When Se substituting for Sb (site 1 of 2) in Zn2Sn2AsSb3 in C2 (1 in 12) is calculated with LDA (remark: doubtful: it includes the strain energy of another functional's geometry), the substitution energy is -0.19 eV.
When Ta(Ti) in TiMn3Ir2Al2 in P-4m2 (site fraction 1/4) is calculated with MACE-MPA-0 (machine-learned potential), the substitution energy is 0.54 eV.
We ran r²SCAN on Pt substituting for Mg (6-fold site) in Mg2TiO4 in P4122 (1 in 8) and found that its substitution energy is 7.10 eV.
We ran PET-OMat-S (machine-learned potential) on Au(Cu) in MnCuGa in P63/mmc (site fraction 1/12) and found that its substitution energy is 0.08 eV.
We ran LDA on F(O) in CaBiO2I in Cmcm (site fraction 1/12) (remark: doubtful: it includes the strain energy of another functional's geometry) and found that its substitution energy is 0.28 eV.
We ran HSE06 on Bi(Sb) in La3CSb in P63/mmc (site fraction 1/6) and found that its substitution energy is 0.33 eV.
We ran vdW-DF2 on Ga(Ge) in Sr2GeAsSb in P-1 (site fraction 1/6) (remark: doubtful: it includes the strain energy of another functional's geometry) and found that its substitution energy is -0.30 eV.
We ran PBEsol on Mn(Al) in Ga2AlN3 in Cc (site fraction 1/6) and found that its substitution energy is 3.73 eV.